First-principles data

tetragonal CaIn2Bi5 (I4/mmm) | r2SCAN+rVV10 | ρλ figure of merit along the worst transport axis 13.6 ×10⁻¹⁶ Ω m²
orthorhombic Pd3Ag3Au2 (Pmmm) | DFT (r2SCAN) | mean Bader charge on palladium atoms -0.05 e | mean Bader charge on silver atoms 0.20 e | mean Bader charge on gold atoms -0.23 e
rhombohedral FrIO3 (R3m) | r2SCAN shifted to the HSE06 gap | n(0) 1.85 | high-frequency dielectric constant ε∞ 3.42 | n(589 nm) 1.89 | optical birefringence (λ → ∞) 0.158 | double refraction for 589 nm light 0.177 | Abbe's number 29
Zr4SiTe5 (C2/m) | r2SCAN+rVV10 | ⟨ε2^inter⟩ (800–2500 nm) 14
tetragonal Ir2TiAl (I4/mmm) | DFT (r2SCAN) | ε2 at 3 eV excluding the intraband (Drude) term 27 | ε2 at 5 eV excluding the intraband (Drude) term 12
tetragonal Cs2TlTiOF5 (I4mm) | r2SCAN shifted to the HSE06 gap | n(0) 1.69 | high-frequency dielectric constant ε∞ 2.86 | n(589 nm) 1.71 | optical birefringence (λ → ∞) 0.121 | double refraction for 589 nm light 0.134 | Abbe's number 40
rhombohedral MnTe2 (manganese ditelluride) (R-3m) | r2SCAN+rVV10 | ΔEf -0.36 eV/atom; vs measured: MnTe2 (Pa-3): formation enthalpy = -125.6 kJ/mol, or -0.4339 eV/atom
rhombohedral Sc4Ni2Cu (R-3m) | DFT (r2SCAN) | ε2 at 0.5 eV excluding the intraband (Drude) term 94 | ε2 at 0.75 eV excluding the intraband (Drude) term 46 | ε2 at 1 eV excluding the intraband (Drude) term 29 | ε2 at 1.25 eV excluding the intraband (Drude) term 18 | ε2 at 1.5 eV excluding the intraband (Drude) term 11 | ε2 at 2 eV excluding the intraband (Drude) term 10
orthorhombic YMg2 (Pnma) | DFT (r2SCAN) | electron occupation of the 4d subshell per yttrium atom 2.8 | EF-referenced center of mass of the occupied Y 4d partial DOS -1.11 eV
orthorhombic La6PdAg5 (Cmmm) | DFT (r2SCAN) | CIELAB lightness 75 | a* coordinate in CIELAB color space -7 | CIELAB b* 2 | metric chroma C*ab 7
tetragonal SrAm2Se4 (I-42d) | r2SCAN+rVV10 | strontium 4d density of states at the Fermi energy per eV per strontium atom 0.074 | americium 6d density of states at the Fermi energy per eV per americium atom 0.13 | americium 5f density of states at the Fermi energy per eV per americium atom 1.76 | selenium 4p density of states at the Fermi energy per eV per selenium atom 0.25
orthorhombic SrCa2Rh (Cmcm) | DFT (r2SCAN) | real part of the dielectric function at 633 nm -4.7 | imaginary part of the dielectric function at 633 nm 13
rhombohedral NaInS2 (R-3m) | GW (G0W0@r2SCAN) | calculated electronic band gap 3.28 eV; vs measured: band gap = 2.3 eV
monoclinic Ca2RhZrO6 (P21/c) | DFT (r2SCAN) | d(log moment)/d(log volume) 0.13 | B 176 GPa
tetragonal Y2Pd3PtGa4 (P-4m2) | DFT (r2SCAN) | ε2 at 0.5 eV excluding the intraband (Drude) term 96 | ε2 at 0.75 eV excluding the intraband (Drude) term 59 | ε2 at 1 eV excluding the intraband (Drude) term 37 | ε2 at 1.25 eV excluding the intraband (Drude) term 25 | ε2 at 1.5 eV excluding the intraband (Drude) term 17 | ε2 at 2 eV excluding the intraband (Drude) term 10
monoclinic Rb2CaPaS4 (P2/m) | r2SCAN+rVV10 | electron DOS mass mde 2.0 m_0 | effective density of states at the conduction band edge at room temperature 6.9e+19 per cm³ | separation between the lowest conduction band and the next one of the same spin 0.17 eV | density of states effective mass of holes 23 m_0 | 300 K effective density of valence-band states NV 2.8e+21 per cm³ | VB1–VB2 splitting in the spin channel of the VBM 1.98 eV
trigonal AcScMoO6 (P312) | DFT (r2SCAN) | Bader volume averaged over Sc sites 8.2 Å3 | Bader volume averaged over Ac sites 22.7 Å3 | Bader volume averaged over Mo sites 8.4 Å3 | Bader volume averaged over O sites 15.1 Å3
monoclinic Ag6Se2S (C2/c) | DFT (r2SCAN) (remark: elastically unstable) | elastic tensor component C11 45.8 GPa | elastic tensor component C12 15.1 GPa | elastic tensor component C13 22.7 GPa | elastic tensor component C22 31.0 GPa | elastic tensor component C23 20.0 GPa | elastic tensor component C33 40.2 GPa
BiCu(PO4)2 (P21/m) | DFT (r2SCAN) | pressure coefficient of the band gap dE_g/dP 4.6 meV/GPa | calculated dE_g/d ln V -0.08 eV | calculated rate of change of the minimum vertical gap with the natural logarithm of volume 0.20 eV | d(log moment)/d(log volume) 0.99 | B 18.1 GPa
trigonal Rb3TlAu6Se5 (P31m) | r2SCAN+rVV10 | convex hull distance ΔE_hull 32 meV atom⁻¹ | atomisation energy per atom 3.29 eV/atom | density 7.46 g/cm³ | E_form (SOC) -0.516 eV/atom
monoclinic Bi12NiO20 (C2) | r2SCAN+U | spin splitting between the valence band edges 0.20 eV | width of the fully spin-polarized energy window above the CBM 2.66 eV
monoclinic YWN3 (C2/m) | DFT (r2SCAN) | ΔEf -1.15 eV/atom
orthorhombic Rb2VO(P2O7) (Pnma) | r2SCAN+U | dNN(P–O) 1.49 angstrom | dNN(V–O) 1.59 angstrom | dNN(Rb–O) 2.86 angstrom
orthorhombic SrInAl (Ima2) | DFT (r2SCAN) | electron occupation of the 5s subshell per indium atom 1.2 | EF-referenced center of mass of the occupied In 5s partial DOS -6.08 eV | electron occupation of the 5p subshell per indium atom 2.5 | EF-referenced center of mass of the occupied In 5p partial DOS -2.55 eV | electron occupation of the 3p subshell per aluminum atom 2.5 | EF-referenced center of mass of the occupied Al 3p partial DOS -2.55 eV
tetragonal Mg8CuZn4 (I4/m) | DFT (r2SCAN) | elastic tensor component C16 -8.2 GPa
monoclinic Sc4Se5S (C2/m) | DFT (r2SCAN) | mean Bader charge on scandium atoms 1.81 e | mean Bader charge on selenium atoms -1.16 e | mean Bader charge on sulfur atoms -1.42 e
triclinic Sr2HIO6 (P1) | DFT (r2SCAN) | convex hull distance ΔE_hull 19 meV atom⁻¹ | atomisation energy per atom 4.17 eV/atom | density 5.01 g/cm³ | E_form (SOC) -1.739 eV/atom
monoclinic NaZnPuO5 (C2/c) | DFT (r2SCAN) | dNN(Zn–O) 1.92 angstrom | dNN(Pu–O) 1.93 angstrom | dNN(Na–O) 2.37 angstrom
orthorhombic BaCuO2 (barium cuprate) (Cmcm) | DFT (r2SCAN) | VB1–VB2 splitting in the spin channel of the VBM 0.21 eV
monoclinic ScVO4 (scandium orthovanadate) (P2/c) | DFT (r2SCAN) | mean Bader charge on scandium atoms 2.15 e | mean Bader charge on vanadium atoms 2.35 e | mean Bader charge on oxygen atoms -1.13 e
Hf4Ru3Rh (Pmmm) | DFT (r2SCAN) | electron occupation of the 5d subshell per hafnium atom 2.8 | EF-referenced center of mass of the occupied Hf 5d partial DOS -3.35 eV | electron occupation of the 4d subshell per ruthenium atom 7.4 | EF-referenced center of mass of the occupied Ru 4d partial DOS -3.11 eV | electron occupation of the 4d subshell per rhodium atom 8.3 | EF-referenced center of mass of the occupied Rh 4d partial DOS -3.67 eV
orthorhombic LaRu2CP (Cmcm) | DFT (r2SCAN) | elastic tensor component C11 250 GPa | elastic tensor component C12 125 GPa | elastic tensor component C13 129 GPa | elastic tensor component C22 373 GPa | elastic tensor component C23 111 GPa | elastic tensor component C33 300 GPa